Simulation summary

HSE06 on r2SCAN geometries predicts that an In atom (neighbours O at 2.05, 2.15, 2.17 and 2.30 Å; H at 1.86 Å; nearest metal Zn at 3.42 Å; 1.86 Å from the defect) at an O vacancy holding one H (charge +1; as H on metal; the missing O was bonded to 2 In and 1 Ga; nearest metals In at 2.0 Å, In at 2.2 Å, Ga at 2.9 Å, In at 3.3 Å and In at 3.9 Å) in amorphous oxide with a metal composition of In:Ga:Zn = 4:1:1 (remark: such values missed their lab check, which had only other elements; a learned potential made the glass; includes a lasting rearrangement of the glass) has a ¹¹⁵In NMR quadrupolar coupling parameter C_Q of -263 MHz and a quadrupolar asymmetry of 0.66.
ωB97M-V//r2SCAN+rVV10 predicts that the reaction GeH2(g) + Cl* → GeH2Cl* (insertion in a surface bond) at a surface Si atom on Si(110)-Cl surface (periodic surface cell, 1.25 nm²) (remark: not checked against measurements; includes the strain of a crowded layer) has a ΔE‡ (from the adsorbed state) of 0.72 eV, a saddle-point energy relative to the separated reactants of 0.31 eV, a reverse barrier of 0.49 eV and an overall kinetic barrier (largest cumulative energy climb between any state and a later one) of 0.72 eV.
LAK + Boltzmann transport with a constant mean free path gives Mg2Cu in Fddd (r2SCAN structure, axes a < b < c) (remark: not checked against measurements) a [ρ(B) − ρ(0)]/ρ(0) (orbital, B ⊥ J, mean of three axes, Bλ = 100 T nm) of 4.1 %, a [ρ(B) − ρ(0)]/ρ(0) (orbital, B ⊥ J, mean of three axes, Bλ = 1000 T nm) of 87 %, a longitudinal orbital magnetoresistance Δρ/ρ at Bℓ = 100 T nm, averaged over three axes of 2.0 % and a longitudinal orbital magnetoresistance Δρ/ρ at Bℓ = 1000 T nm, averaged over three axes of 31 %.
r2SCAN+rVV10//rev-vdW-DF2 predicts that the reaction Mo(N(CH3)2)4* + O* → Mo(CH3NCH2)(N(CH3)2)3* + OH* on Mo(110) precovered with 9.1 O per nm² (cell cross-section 1.75 nm^2) (remark: the same calculation in rev-vdW-DF2 missed its lab check on clean surfaces' barriers; the clean surface's cell may differ in width) has a difference in gas-referenced transition-state energy between the covered and clean surfaces (covered − clean) of 0.98 eV.
HSE predicts that the N_O defect in cubic Y2O3 (charge +3, spin 1, about C1 symmetry, nucleus: Y with 5 O at 2.15 to 2.38 Å and 1 N at 2.45 Å, 2.45 Å from the atom with the most spin) (remark: this charge is never the stable one; the isotropic part lacks core polarization) has a ⁸⁹Y isotropic hyperfine coupling constant of 4.31 MHz and an Y-89 axial HFCC b (A∥ = a_iso + 2b) of -2.20 MHz.
B2GP-PLYP-D3(BJ)//ωB97X-D3(BJ) predicts that gaseous MoI4⁻ (quartet, anion of: molybdenum tetraiodide) (remark: the doublet is spin-contaminated, so the true gap may differ much) has an electronic energy of the S = 1/2 state relative to the S = 3/2 state of 0.44 eV.
r²SCAN gives an O vacancy near the interface of amorphous HfO2 on amorphous Al2O3 (5.5 Å into the amorphous HfO2 from interface 1, total charge +1, reaction: H in the O vacancy → the vacancy + H on a nearby anion) (remark: one path at one site in one model; not checked against measurements) a forward activation energy of 3.07 eV, a reverse barrier of 0.93 eV and an energy of the final state relative to the initial state of 2.13 eV.
rev-vdW-DF2 predicts that the reaction Mo((CH3)3CN)2(N(CH3)2)2* → Mo((CH3)3CN)(N(CH3)2)2* + (CH3)3CN* on Mo/N-terminated β-Mo2N(001) (remark: this method missed its lab check; the program warned about an electronic state) has an E_TS − E_IS, with the adsorbed reactant as initial state of 1.25 eV and a transition-state energy relative to the gas-phase reactant of -4.21 eV.
DFT-LDA gives wurtzite GaN doped with 8.33% Nd on the cation sites (fully relaxed Ga44Nd4N48 supercell, one special quasi-random structure) (remark: not checked against measurements) a piezoelectrically stiffened longitudinal sound velocity along the c axis of 7.38 km s⁻¹.
a collision-limit estimate on r2SCAN-D4//PBE0-D3(BJ) gives the gas-phase reaction Te(iBu)2 → Te(iBu) + iBu (remark: not checked against measurements) an upper-bound log10 k(p→∞) at 200 °C, with k in s⁻¹ of -1.5, an upper-bound log10 k(p→∞) at 300 °C, with k in s⁻¹ of 2.3 and an upper-bound log10 k(p→∞) at 400 °C, with k in s⁻¹ of 5.0.
PBEsol ΔSCF on r2SCAN+rVV10 geometries gives a surface Ru atom (bonded to H and 9 Ru; 1.2 Å below the adsorbate-free surface's top heavy atom) beside reacted AlH3(NMe3) (split into C3H11AlN (on O and Ru) and H (on Ru)) on Ru(0001) with one hcp-bound O atom per four top-layer Ru atoms (2×2 periodicity) (θ = 0.99 nm⁻²) (remark: its lab check passed, but had no case like this; other products may be lower) a Ru 3d5/2 BE (vs. E_F, one-point calibration to experiment) of 279.52 eV and a Ru 3d5/2 core-level shift with respect to the substrate line of -0.47 eV.
CCSD(T)//ωB97X-D3(BJ) gives gaseous Mo(OH)4 (name: tetrahydroxomolybdenum) (remark: not checked against measurements; a ground state's spin is unsure) an adiabatic electron affinity E_ea of 0.91 eV and a VDE (anion) of 2.18 eV.